- BaZrN2 (space group P4/nmm, #129), (100) surface plane, film 10.3 angstroms in thickness: DFT (PBEsol) surface energy per unit area 1.09 J m⁻²
- K2CdSnS4 (space group C2, #5), (100) surface plane, film 17.7 angstroms in thickness: DFT (PBEsol) surface energy per unit area 0.25 J m⁻²
- LaNiRuGe2 (space group I-4m2, #119), (100) surface plane, film 8.1 angstroms in thickness: DFT (PBEsol) (remark: doubtful: the cells may differ in a second way, such as a distortion that only some of them made, so their differences needn't come from the stated change) surface energy per unit area 1.55 J m⁻²
- Mg3ZrCu4 (space group R-3m, #166), (10-10) surface plane, film 5.1 angstroms in thickness: MACE-MPA-0 (machine-learned potential) (remark: doubtful: the cells may differ in a second way, such as a distortion that only some of them made, so their differences needn't come from the stated change) surface energy per unit area 1.06 J m⁻²